Within RPBE + defect scattering theory, off-center O on the Nb site in Nb3Al (Pm-3n, no. 223) (remark: not checked against measurements; the lattice has imaginary phonons in one or more functionals; may not be converged with the cell's size; may depend on the cell's size) is found to have a residual resistivity per atomic percent in the dilute limit of 52.8 μΩ cm per at.%.
A C atom (bonded to H and 2 C, and to Mo of the surface) of intact adsorbed CoCp2 on Mo(110) (clean surface) (at a coverage of 0.89/nm²) was studied in r2SCAN on r2SCAN+rVV10 geometries (remark: partly dissociated, with a bond stretched by over 18%), where its initial-state Bader charge of C (no core hole) equals -0.24 e, its atoms-in-molecules (AIM) charge on C with the core vacancy present and its charge counted equals -1.22 e and its extra electrons in the adsorbate's Bader volumes with the core hole relative to the ground state (overestimate of charge transfer) equals 0.86.
A C atom (bonded to 3 H and C; one of 3 alike) of intact adsorbed GaEt3 on β-Si3N4(0001) with 6.0 NH2 and 6.0 NH per nm² (coverage 0.67 per nm²) was studied in r2SCAN on r2SCAN+rVV10 geometries, where its initial-state Bader charge of C (no core hole) equals 0.03 e, its atoms-in-molecules (AIM) charge on C with the core vacancy present and its charge counted equals -1.06 e, its extra electrons in the adsorbate's Bader volumes with the core hole relative to the ground state (overestimate of charge transfer) equals 0.07 and its initial-state C 1s CLS range over like atoms (max − min) equals 0.10 eV.
Within ωB97M-V/SMD//B3LYP-D4, the first intermediate in the aqueous cleavage of the Si-N bond of Si(NH2)3-N(SiH3)2 (a cluster model of silicon nitride) by HF with acetic acid (3 further explicit waters, etchant at 1 mol/L, its parts already together, associative path; at this point: adduct) is found to have a Si-N Wiberg bond order (bond to the leaving group) of 0.71, an intrinsic atomic orbital partial charge on the central silicon atom of 1.76 e, an IAO-derived partial atomic charge on the N being displaced of -1.32 e and a bond order (Wiberg) of the new Si–F linkage of 0.47.
Within optB88-vdW//r2SCAN+rVV10, the reaction Si2Cl6 → Si2Cl3* + Cl* + Cl* + Cl* (in which further bonds part too) on bare W(110) slab (A = 1.13 nm² per cell) (remark: r2SCAN+rVV10 missed its lab check on barriers; a lower, reacted state exists) is found to have an E_TS − E_IS, with the adsorbed state as initial state (IS) of 0.11 eV.
the reaction Al(CH3CH(CH2)CH3)2(Me-amd)* → Al(CH3CH(CH2)CH3)2* + Me-amd* on Al-terminated θ-CuAl2(001) (Me-amd: N,N'-dimethylacetamidinate) was studied in optB88-vdW//rev-vdW-DF2 (remark: this method puts whole depositions too far uphill), where its reaction energy E_rxn, non-interacting separate adsorbates equals 0.18 eV.
A Zn atom (bonded to 4 O; 3.81 Å from the defect) at an O vacancy holding one H (charge +1; as H on metal; the missing O was bonded to 2 In and 1 Ga; nearest metals Ga at 1.5 Å, In at 2.2 Å, In at 2.7 Å, Ga at 3.5 Å and Ga at 3.6 Å) in amorphous InGaZnO4 quenched at 270 K/ps was studied in LAK on r2SCAN geometries (remark: such values missed their lab check; a learned potential made the glass), where its C_Q(⁶⁷Zn) equals -21.9 MHz.
Within LDA on PBEsol geometries, randomly located nickel vacancy defects (V_Ni) in NiSi (Pnma, no. 62) (12.0 defects per 100 lattice sites, i.e. 24% of the Ni sublattice) (remark: a cell changed shape, which a film might not allow) is found to have a DOS at E_F of 0.30 states/(eV atom).
The reaction [C5H7O2]* + MoOCl4 → Cl* + [C5H7O2]MoOCl3* at a full inhibitor layer of acetylacetone (enol) (bound by Hacac + OH* → C5H7O2* + H2O; 3.6 per nm²) on a-Al2O3 slab with 7.2 surface OH per nm² (A = 1.11 nm² per cell) was studied in HSE06-D3(BJ)//r2SCAN+rVV10 (remark: not checked against measurements; a product has no bond to the surface, and might desorb; one patch of a glass that a learned potential made; the slab has a lower form), where its adsorbed-product state energy with respect to the isolated reactants equals -1.30 eV.
the reaction Ir(C2H5)Cl2* + H* → IrCl2* + C2H6* on Ir(111) was studied in harmonic transition-state theory on rev-vdW-DF2 (remark: this method missed its lab check on barriers; a bond is so stretched that an adsorbate may be little more than its pieces), where its 300 °C reverse rate constant per site at unit coverages, log10(k/s⁻¹) equals 5.0.
Within r2SCAN+rVV10, free-standing pristine monolayer 1H-MoSe2 is found to have an in-plane lattice constant of 3.308 Å.
the reaction Ru(MeCp)2(g) + 5 H2(g) → Ru(s) + 6 C2H4(g) was studied in CCSD(T) with measured sublimation enthalpies, where its ΔH_298K for the reaction equals 1.64 eV.
The reaction Si-CH3 + H2S → Si-SH + CH4 of one molecule with one Si-CH3 bond in amorphous carbon-doped silicon oxide (SiCOH) with a methyl/Si molar ratio of two thirds (represented by Si27C18O45H54) (one site picked for a low-lying product, d(Si–C) = 1.84 Å, attacked Si bound to 3 O + 1 C, leaving C to 3 H + 1 Si, ∠Si–C–X = 110°, 111°, 111°) was studied in PBE0-D3(BJ) on r2SCAN+rVV10 geometries (remark: the same calculation in r2SCAN+rVV10 missed its lab check on reaction energies; the glass is a bond-switching model), where its ΔE_rxn (vs. free molecule + empty glass, by-product removed to the gas phase, negative = favourable) equals -0.74 eV.
A C atom (bonded to 3 H and Al; one of 2 alike) of intact adsorbed AlMe2Cl on p(2×2) asymmetric-dimer reconstruction of clean Si(100) (at a coverage of 0.85/nm²) was studied in HSE06 ΔSCF on r2SCAN+rVV10 geometries (remark: its lab check passed, but had no case like this; partly dissociated, with a bond stretched by over 18%; at best metastable, as a reacted form is lower), where its C 1s binding energy (referenced to the vacuum level of the adsorbate-free surface, calibrated to one measured line) equals 288.25 eV.
Within rev-vdW-DF2 on r2SCAN+rVV10 geometries, one CH4 molecule in a-SiO2 after densification (min.-energy site, 1 cell, d(center–nearest atom) = 2.91 Å in pristine glass, min. contact d(H···O) = 2.46 Å) (remark: not checked against measurements; the glass is a bond-switching model) is found to have an energy of solution from the gas phase (negative if energetically favourable) of -0.03 eV.
Within r2SCAN+rVV10, NF3 on clean Cu(111) (coverage 1.14 × 10¹⁴ cm⁻², molecular state) (remark: at best metastable, as a reacted form is lower in r2SCAN+rVV10) is found to have a shortest N-Cu bond length between adsorbate and surface of 2.48 Å and a largest F-N bond length change upon adsorption of -0.002 Å.
Within DFT (r2SCAN), an O atom (bonded to 4 In; 3.53 Å from the defect) at interstitial H (charge +1; as a hydroxyl; nearest metals In at 2.6 Å, In at 2.7 Å, Zn at 2.9 Å, In at 2.9 Å and In at 3.1 Å) in amorphous In-Ga-Zn oxide (In:Ga:Zn = 3:1:1) (remark: not checked against measurements; a learned potential made the glass; without the cell's charged background, about 0.2 eV higher per unit of positive charge; with the core hole its sign may differ) is found to have an initial-state O 1s core-level shift (CLS) from the mean O binding energy in the defect-free film of 0.14 eV and an O 1s binding energy shift in the initial-state approximation, relative to the same atom without the defect of 0.05 eV.
Within HSE06 + Boltzmann transport with a constant relaxation time, AuBe5-type ZrCu5 (DFT-r2SCAN optimised crystal structure) (remark: the same calculation in r2SCAN missed its lab check on Hall coefficients for a constant mean free path; the mean Hall coefficient's sign depends on the scattering that is assumed) is found to have a low-field Hall coefficient R_0 at T = 295 K of -1.35 ×10⁻¹⁰ m³/C.
Within LAK ΔSCF on r2SCAN geometries, an In atom (neighbours O at 2.08, 2.12, 2.17 and 2.42 Å; H at 1.73 Å; nearest metal Zn at 3.05 Å; 1.73 Å from the defect) at an O vacancy holding two H (charge 0; as two H on metals; the missing O was bonded to 3 In and 1 Zn; nearest metals In at 2.1 Å, Zn at 2.3 Å, In at 2.5 Å, In at 2.6 Å and Zn at 3.4 Å) in amorphous mixed oxide of indium, gallium and zinc in the atomic proportions 1:1:2 (remark: not checked against measurements; a learned potential made the glass; includes a lasting rearrangement of the glass) is found to have an In 3d binding energy relative to the average for indium in the defect-free film of 0.31 eV.
A Zn atom (bonded to 4 O; 3.79 Å from the defect) at an O vacancy (charge 0; the missing O was bonded to 1 Ga and 2 Zn; nearest metals Ga at 1.6 Å, Zn at 1.6 Å, Zn at 2.8 Å, Zn at 3.0 Å and Zn at 3.3 Å) in amorphous In-Ga-Zn oxide (In:Ga:Zn = 2:1:1) was studied in DFT (r2SCAN) (remark: not checked against measurements; a learned potential made the glass; with the core hole its sign may differ), where its initial-state Zn 1s core-level shift (CLS) from the mean Zn binding energy in the defect-free film equals -0.09 eV and its Zn 1s binding energy shift in the initial-state approximation, relative to the same atom without the defect equals -0.25 eV.
one N atom replacing one O atom in amorphous In-Ga-Zn oxide (In:Ga:Zn atomic ratio 10:1:1) (site: O, original coordination: 3 In (2.01, 2.12, 2.14 Å), Fermi level: CBM, reference states: ½N2 and ½O2) was studied in HSE06 (relaxed in HSE06) (remark: a learned potential made the glass; not checked against measurements, and a related check on crystals missed; one site in one model), where its charged-state formation energy (q = +1) equals 5.25 eV, its charged-state formation energy (q = 0) equals 4.72 eV and its charged-state formation energy (q = -1) equals 4.36 eV.
The reaction Si-O + HBr → Si-Br + H-O of one molecule with one Si-O bond in Si22C22O33H66 supercell representing low-k OSG (SiCOH) with one terminal methyl per Si (at one 1.63 Å bond picked as typical, with the attacked Si bonded to 3 O and 1 C, and the leaving O to 2 Si at an angle of 130° to the bond, before the molecule comes) was studied in r2SCAN+rVV10 (remark: the glass is a bond-switching model), where its partial charge of the attacked silicon from Bader analysis equals 3.15 e and its Bader charge on the leaving O atom equals -1.64 e.
Within DFT (PBEsol), rutile TiO2 ((100) film strained 50% of the way to the lattice of RuO2, space group Pnn2) (remark: not checked against measurements) is found to have a strain energy relative to the unstrained cell of 22.1 meV per formula unit, an average biaxial stress (+ tensile, − compressive) of 3.2 GPa, a film in-plane strain set through the basal cell parameter (positive in tension) of -1.38 % and an in-plane film strain due to the mismatch in c (positive if tensile) of 2.63 %.
a single Zn impurity atom in fluorosilicate glass (FSG) (SiOF) with 7% F (q = 0, mean over supercells) was studied in DFT (r2SCAN) (remark: the glass is a bond-switching model), where its atoms-in-molecules charge of Zn at the migration TS equals 0.14 e, its total magnetic moment at the transition state of migration equals 0 μ_B, its nearest-neighbor distance of Zn at the transition state of migration equals 2.66 Å and its strain energy of the amorphous host at the migration saddle point equals 0.40 eV.
The reaction Si2H6(g) → SiH3* + SiH3* (dissociative adsorption) at the two atoms of one dimer (bare Si and bare Si) on Si0.75Ge0.25(001) 2×1 surface with spectator H adatoms away from the reaction site, its in-plane lattice fixed to that of Si (−1.0% strain) (A = 2.36 nm² per surface cell) was studied in transition-state theory on ωB97M-V//r2SCAN+rVV10 (remark: r2SCAN+rVV10 missed its lab check on barriers; one random arrangement of the alloy), where its log10 k (s⁻¹) for barrier crossing from the adsorbed state, 800 °C equals 9.4 and its log10 k (s⁻¹) for barrier crossing from the adsorbed state, 1000 °C equals 9.9.
a cluster of 5 Ti atoms on the clean Ta termination of θ-TaN(0001) (most favorable adsorption geometry found, cluster unreacted with the surface) was studied in r2SCAN+rVV10 (remark: this method missed its lab check; the program warned about an electronic state; the slab's magnetism may be an artefact; a cluster changed between flat and heaped in this method), where its cluster binding energy per atom vs. separated adatoms on the surface (positive = bound) equals -0.13 eV, its adatom detachment energy (one atom, final state an isolated adatom) equals -0.11 eV, its per-atom energy with the bulk metal as zero equals -0.22 eV, its per-atom atomisation energy of the adsorbed cluster into gas-phase atoms, leaving the clean slab equals 5.10 eV and its energy to split into supported clusters of 3 and 2 atoms equals 0.16 eV.
Nb/N co-doped SrHfO3 perovskite (1 Nb replacing Hf and 1 N replacing O per 8 f.u.) (energetically preferred among sampled configurations, mechanically free, P1 structure) was studied in r2SCAN+rVV10 (remark: not checked against measurements), where its O weight at the conduction band minimum (CBM) equals 0.10.
Within ωB97M-V/SMD//B3LYP-D4 with 12 explicit outer waters, Fe(C4H4O5)(H2O)4⁺ (aq) (octahedral, sextet, ligand bound by 1 alcohol O and 1 carboxyl O, protonated at carboxyl O; ligand, in any protonation state: L-malate) is found to have a total IAO charge of the explicit outer hydration shell of 0.46 e.
Within DFT (LDA), Sc-doped wurtzite GaN with Sc on 4.17% of cation sites (fully relaxed, single Ga46Sc2N48 SQS, single domain) (remark: not checked against measurements) is found to have a C11 of 353 GPa, a C12 of 139 GPa, a C13 of 106 GPa, a C33 of 383 GPa and a C44 of 92 GPa.
the gas-phase dissociation MoH2F2 → MoH2F + F was studied in r2SCAN-D4//ωB97X-D3(BJ) (remark: not checked against measurements; a ground state's spin is unsure), where its bond strength (BDE, 0 K) equals 5.45 eV.
Within hybrid DFT (HSE06), N_i diffusion in 4H-SiC (P6_3mc, no. 186) (path: the lowest for long-range travel within one plane, charge 0) (remark: a rival form or path lies close; not checked against measurements) is found to have a pressure derivative of the migration barrier, dE_m/dP of -1.2 Å³.
Within RPBE-D3//r2SCAN+rVV10, CF adsorbate on a hydroxylated monoclinic HfO2(-111) surface with terminal and bridging OH coverages of 2.3 and 2.3 per nm², respectively (coverage 0.76 per nm², reacted: split into CO (with O from the surface, on Hf) and F (on Hf), 1 C-F bond opened) (remark: not checked against measurements; other products may be lower) is found to have an adsorption energy of the reacted state relative to the gas-phase molecule (negative if exothermic) of -3.70 eV.